Computed values

formula	system	theory	remark	result
bare (111) face of copper	reaction [C6H6N]* + CoCp2 → C5H5* + [C6H6N]Co(C5H5) (CoCp2 = bis(cyclopentadienyl)cobalt) at a full inhibitor layer of aniline (bound by aniline → C6H6N* + ½ H2; 5.4 per nm²), less one molecule per cell,, 1.48 nm² cell	rev-vdW-DF2//r2SCAN+rVV10	not checked against measurements; a lower path may exist; an inhibitor lifts off the surface, over an unknown barrier; from a constrained structure, not a true saddle	TS energy relative to separated reactants 3.57 eV; ETS − EIS, with the adsorbed state as initial state (IS) 4.34 eV
amorphous Ta2O5 with 4.7 OH/nm²	reaction O-H* + Ru(EtCp)2 → O-Ru(EtCp)* + EtCpH (Ru(EtCp)2 = bis(ethylcyclopentadienyl)ruthenium) at a full inhibitor layer of butanethiol (bound by BuSH + OH* → C4H9S* + H2O; 3.1 per nm²), 1.27 nm² cell	optB88-vdW//r2SCAN+rVV10	not checked against measurements; from a constrained structure, not a true saddle; one patch of a glass that a learned potential made; the slab has a lower form	TS energy relative to separated reactants 0.36 eV; ETS − EIS, with the adsorbed state as initial state (IS) 1.43 eV; ΔETS, inhibited minus uninhibited surface, each at its best site 0.52 eV
SiO2 glass with six Si atoms per OH group (represented by Si36O75H6)	reaction Si-OH + H2 → Si-H + H2O of one molecule with one Si-OH bond, at one 1.61 Å bond picked as typical, with the attacked Si bonded to 4 O, and the leaving O to 1 H and 1 Si at an angle of 127° to the bond	PBE0-D3(BJ) on r2SCAN+rVV10 geometries	barely checked against measurements; the glass is a bond-switching model; probably about 0.2 eV too low, to judge by coupled cluster on molecules	E(TS) − E(free molecule) − E(empty glass) 2.34 eV; E_act with respect to the molecule's most favorable state next to the bond 2.48 eV
amorphous SiO2 with 4.1 OH per nm²	reaction O-H* + HfI4 → O-HfI3* + HI at a full inhibitor layer of bis(dimethylamino)dimethylsilane (bound by SiMe2(NMe2)2 + H* → SiC4H12N* + C2H7N; 2.1 per nm²), less one molecule per cell,, 1.45 nm² cell	HSE06-D3(BJ)//r2SCAN+rVV10	not checked against measurements; an unconfirmed saddle; one patch of a glass that a learned potential made; the reference layer relaxed to a lower form; the slab has a lower form	TS energy relative to separated reactants -0.47 eV; ETS − EIS, with the adsorbed state as initial state (IS) 0.66 eV; ΔETS, inhibited minus uninhibited surface, each at its best site 0.47 eV
clean (100) surface of TiN	reaction IiPr → C9H15N2* + H* (by C-H scission, on the surface's metal atoms; IiPr = 1,3-diisopropylimidazol-2-ylidene), 1.16 nm² cell	optB88-vdW//r2SCAN+rVV10	r2SCAN+rVV10 missed its lab check on barriers	TS energy relative to separated reactants -0.08 eV
bare (0001) face of ruthenium	reaction Hf(NMe2)4 → C8H23HfN4* + H* (by C-H scission; Hf(NMe2)4 = tetrakis(dimethylamido)hafnium) at a full inhibitor layer of hexanethiol (bound by HexSH → C6H13S* + ½ H2; 5.7 per nm²), less one molecule per cell,, 1.57 nm² cell	optB88-vdW//r2SCAN+rVV10	not checked against measurements; from a constrained structure, not a true saddle	TS energy relative to separated reactants 3.42 eV; ETS − EIS, with the adsorbed state as initial state (IS) 4.39 eV; ΔETS, inhibited minus uninhibited surface, each at its best site 6.15 eV
bare (110) face of molybdenum	reaction Mo(NtBu)2(NMe2)2 → Mo(NtBu)(NMe2)2* + NtBu* (Mo(NtBu)2(NMe2)2 = bis(tert-butylimido)bis(dimethylamido)molybdenum) at a full inhibitor layer of butylphosphonic acid (bound by BuPO3H2 → PC4H10O3* + ½ H2; 5.9 per nm²), less one molecule per cell,, 1.54 nm² cell	rev-vdW-DF2//r2SCAN+rVV10	not checked against measurements; a structure isn't fully relaxed; a surface atom is drawn up, over an unknown barrier; from a constrained structure, not a true saddle; its electronic state is in doubt; the reference layer relaxed to a lower form	TS energy relative to separated reactants 7.03 eV; ETS − EIS, with the adsorbed state as initial state (IS) 7.59 eV; ΔETS, inhibited minus uninhibited surface, each at its best site 11.23 eV
porous carbon-doped oxide (SiCOH) with a methyl-to-silicon ratio of 2:3 (Si27C18O45H54 supercell)	reaction Si-O + HF → Si-F + H-O of one molecule with one Si-O bond, at one 1.64 Å bond picked for a low transition state, with the attacked Si bonded to 3 O and 1 C, and the leaving O to 2 Si at an angle of 128° to the bond	r2SCAN+rVV10	barely checked against measurements; the glass is a bond-switching model; probably about 0.2 eV too low, to judge by coupled cluster on molecules	E(TS) − E(free molecule) − E(empty glass) 0.62 eV; E_act with respect to the molecule's most favorable state next to the bond 1.01 eV
amorphous Si3N4 with 4.3 NH2 and 4.3 NH per nm²	reaction [C2H3O2]* + Mo(cht)(CO)3 → [C2H3O2]Mo(cht)(CO)2* + CO (Mo(cht)(CO)3 = tricarbonyl(cycloheptatriene)molybdenum) at a full inhibitor layer of acetic acid (bound by AcOH + NH2* → C2H3O2* + NH3; 4.3 per nm²), less one molecule per cell,, 1.16 nm² cell	optB88-vdW//r2SCAN+rVV10	not checked against measurements; an unconfirmed saddle; its edge-sharing tetrahedra may be unusually reactive; one patch of a glass that a learned potential made; the slab has a lower form	TS energy relative to separated reactants 0.53 eV; ETS − EIS, with the adsorbed state as initial state (IS) 1.59 eV
amorphous HfO2 with 6.7 OH/nm²	reaction [CHO2]* + HfCl4 → Cl* + [CHO2]HfCl3* at a full inhibitor layer of HCOOH (bound by HCOOH + OH* → CHO2* + H2O; 6.7 per nm²), less one molecule per cell,, 1.19 nm² cell	HSE06-D3(BJ)//r2SCAN+rVV10	not checked against measurements; from a constrained structure, not a true saddle; one patch of a glass that a learned potential made	TS energy relative to separated reactants -1.03 eV; ETS − EIS, with the adsorbed state as initial state (IS) 0.36 eV
GeS2 in the amorphous state	reaction Ge-S + H2O → Ge-OH + H-S of one molecule with one Ge-S bond, at one 2.15 Å bond picked for a low transition state, with the attacked Ge bonded to 3 S, and the leaving S to 2 Ge at an angle of 105° to the bond	r2SCAN+rVV10	barely checked against measurements; a learned potential made the glass; probably about 0.2 eV too low, to judge by coupled cluster on molecules; the attacked bond doesn't fully break	E(TS) − E(free molecule) − E(empty glass) -0.29 eV; E_act with respect to the molecule's most favorable state next to the bond 1.15 eV
bare (111) face of platinum	reaction MoCp2H2 → MoH2(C5H5)* + C5H5* (MoCp2H2 = bis(cyclopentadienyl)dihydridomolybdenum), 1.07 nm² cell	r2SCAN+rVV10	this method missed its lab check on barriers; a higher saddle may lie on the way; its electronic state is in doubt; the path was followed in a higher electronic state	TS energy relative to separated reactants -2.97 eV
amorphous Al2O3 with 7.2 OH/nm²	reaction O-H* + MoCl5 → O-MoCl4* + HCl at a full inhibitor layer of methanesulfonic acid (bound by MeSO3H + OH* → CH3SO3* + H2O; 3.6 per nm²), 1.11 nm² cell	r2SCAN+rVV10	not checked against measurements; a surface atom is drawn up, over an unknown barrier; an unconfirmed saddle; one patch of a glass that a learned potential made; other bonds change too; the slab has a lower form	TS energy relative to separated reactants 0.75 eV; ETS − EIS, with the adsorbed state as initial state (IS) 1.90 eV; ΔETS, inhibited minus uninhibited surface, each at its best site 2.07 eV
bare Co(0001)	reaction [C5H7O2]* + HfCl4 → Cl* + [C5H7O2]HfCl3* at a full inhibitor layer of acetylacetone (enol) (bound by Hacac → C5H7O2* + ½ H2; 2.7 per nm²), 1.47 nm² cell	optB88-vdW//r2SCAN+rVV10	not checked against measurements; from a constrained structure, not a true saddle	TS energy relative to separated reactants -0.88 eV
In-adatom-stabilized clean InN(0001)-(2×2) surface	reaction H2O(g) → OH* + H* (dissociative adsorption; OH goes to the In rest atom and H to the In adatom) at an adatom and the nearest rest atom (bare In and bare In), 1.30 nm² cell	RPBE//r2SCAN+rVV10	r2SCAN+rVV10 missed its lab check on barriers; its electronic state is in doubt	transition state energy with respect to the isolated reactants 0.48 eV
bare W(110)	reaction AcOH → C2H3O2* + H* (by C-H scission; AcOH = acetic acid), 1.13 nm² cell	optB88-vdW//r2SCAN+rVV10	r2SCAN+rVV10 missed its lab check on barriers	TS energy relative to separated reactants -0.84 eV
hydroxylated m-ZrO2(-111) with 4.5 bridging OH/nm²	reaction O-H* + MoCl5 → O-MoCl4* + HCl at a full inhibitor layer of trimethoxy(propyl)silane (bound by Si(nPr)(OMe)3 + H* → SiC5H13O2* + CH4O; 2.3 per nm²), 1.33 nm² cell	rev-vdW-DF2//r2SCAN+rVV10	not checked against measurements; a higher saddle may lie on the way; from a constrained structure, not a true saddle	TS energy relative to separated reactants 2.52 eV; ETS − EIS, with the adsorbed state as initial state (IS) 2.91 eV; ΔETS, inhibited minus uninhibited surface, each at its best site 4.22 eV
amorphous SiBCN with 8% H (modelled as Si28B24N54C8H10)	reaction B-C + H2 → B-H + H-C of one molecule with one B-C bond, mean over 3 typical bonds	r2SCAN on r2SCAN+rVV10 geometries	barely checked against measurements; the glass is a bond-switching model; this glass's gap and easiest reactions may be those of defects; probably about 0.2 eV too low, to judge by coupled cluster on molecules	E(TS) − E(free molecule) − E(empty glass) 2.14 eV; E_act with respect to the molecule's most favorable state next to the bond 2.00 eV
amorphous TiO2 with 4.1 OH/nm²	reaction O-[C3H9Si]* + HfCl4 → O-HfCl3* + [C3H9Si]Cl at a full inhibitor layer of (dimethylamino)trimethylsilane (bound by SiMe3(NMe2) + H* → SiC3H9* + C2H7N; 3.4 per nm²), 1.46 nm² cell	HSE06-D3(BJ)//r2SCAN+rVV10	not checked against measurements; one patch of a glass that a learned potential made; the top may be a constrained point on the way into the layer	TS energy relative to separated reactants -0.21 eV
amorphous hydrogenated silicon carbonitride (a-SiCN:H) containing 39 at.% hydrogen (Si36N22C28H54 model)	reaction Si-N + HBr → Si-Br + H-N of one molecule with one Si-N bond, mean over 3 typical bonds	PBE0-D3(BJ) on r2SCAN+rVV10 geometries	barely checked against measurements; the glass is a bond-switching model; probably about 0.2 eV too low, to judge by coupled cluster on molecules; many such bonds gave no path	E(TS) − E(free molecule) − E(empty glass) 0.43 eV
hydrogenated amorphous silicon nitride (SiN:H) with 20% H (modelled as Si44N62H26)	reaction Si-H + HF → Si-F + H2 of one molecule with one Si-H bond, mean over 3 typical bonds	r2SCAN+rVV10	barely checked against measurements; the glass is a bond-switching model; probably about 0.2 eV too low, to judge by coupled cluster on molecules	E(TS) − E(free molecule) − E(empty glass) 1.25 eV; E_act with respect to the molecule's most favorable state next to the bond 1.75 eV
AlN(0001), with NH2 on three in four of the top Al atoms and NH3 on the rest, carrying the product of N-H* + Mo(NtBu)2(NMe2)2 → N-Mo(NtBu)2(NMe2)* + HNMe2	reaction Mo(NtBu)2(NMe2)* + H2 → MoH(NtBu)2* + HNMe2, 1.00 nm² cell	HSE06-D3(BJ)//r2SCAN+rVV10	not checked against measurements; the polar slab has an unscreened field; the precursor's own reaction is doubtful; the reference surface relaxed to a lower form	TS energy relative to separated reactants 1.66 eV; reaction energy from the separated reactants to the adsorbed products 0.17 eV; overall reaction energy, separated reactants to separated products 0.60 eV; ΔE_des (gaseous product) 0.43 eV